Within r2SCAN with semicore states, an O atom (bonded to 3 Ga at 1.87 to 2.05 Å) in InGaZnO4 in the amorphous state (defect-free, quenched sample 3) (remark: such values missed their lab check; a learned potential made the glass) is found to have a C_Q(¹⁷O) of 4.72 MHz.